Simulation summary

Q: What does r²SCAN+rVV10 give for the (10-10) surface of Mg3Rh2NiIn3 (#189) (13.1 Å thick)?
A: The surface energy is 1.5 J/m².

Q: What does HISS give for the (110) surface of Ca4Au5In (#123) (10.1 Å thick) (remark: doubtful: it includes the strain energy of another functional's geometry)?
A: The surface energy is 0.6 J/m².

Task: estimate the HSE result for As substituting for O in CsK4CuO2Se (P4/mmm) (1 in 8).
Answer: theoretical gap between filled and empty levels 1.053 eV, net spin moment of the cell 1 μB and largest spin moment on one atom 0.280 μB

Q: What does HSE give for a substitutional P impurity at the In site (P_In) in wolframite-type InVO4 (#13) (1 out of 4) (remark: doubtful)?
A: The theoretical widest gap near the Fermi level is 1.829 eV.

Q: What does DFT-LDA give for the (100) surface of BeCd3S4 (#121) (11.2 Å thick) (remark: doubtful: it includes the strain energy of another functional's geometry)?
A: The surface energy is 1.3 J/m².

Q: What does r²SCAN give for BaTiO3 (#20)?
A: The energy of formation is -3.4 eV per atom.
Measurements on BaTiO3 (P4mm) find a formation enthalpy of -1659.8 kJ/mol (298 K).

Q: What does SevenNet-l3i5 (machine-learned potential) give for InNiSb (#216)?
A: The lowest optical phonon at the zone centre (negative if imaginary) is 95.41 cm⁻¹.

Task: estimate the DFT-LDA result for RbTiSe2 (#15).
Answer: largest spin moment on one atom 1.116 μB